First-principles data

HSE06 + SOC predicts that hole-type charge carriers in SrCa3Sn2 (Pmc21) has a thermopower S with 1e+18 carriers/cm³ at 900 K of -30 μV/K, a thermopower S with 1e+19 carriers/cm³ at 900 K of 309 μV/K, a thermopower S with 1e+20 carriers/cm³ at 900 K of 201 μV/K and a thermopower S with 1e+21 carriers/cm³ at 900 K of 72 μV/K.
r2SCAN + SOC predicts that hole-type charge carriers in Ag2ZnScF7 (Imm2) (remark: The holes are so heavy that they may hop rather than move in bands, which the calculation assumes) has a thermopower S with 1e+18 carriers/cm³ at 900 K of 823 μV/K, a thermopower S with 1e+19 carriers/cm³ at 900 K of 625 μV/K, a thermopower S with 1e+20 carriers/cm³ at 900 K of 426 μV/K and a thermopower S with 1e+21 carriers/cm³ at 900 K of 223 μV/K.